Computed values

compound; space group; functional; average volume per atom [Å³ per atom]
Mg3ZrSc2Pd6; Immm; GGA-PBEsol; 16.7
Ga4NP2As; R3m; LDA; 18.1
Ni2Al; Cmc21; r²SCAN; 11.6
TaNbVN3; Cm; GGA-PBEsol; 10.0